Computed values

At the r²SCAN level, tetragonal Na2CdSnO4 (space group I-4, no. 82) shows a frequency of the lowest Γ-point optical mode (negative values denote imaginary frequencies) of 117.8 cm-1, a ⟨ε∞⟩ of 3.314, a long-wavelength refractive index n∞ averaged over polarisation directions of 1.820 and an extraordinary minus ordinary refractive index of 0.067.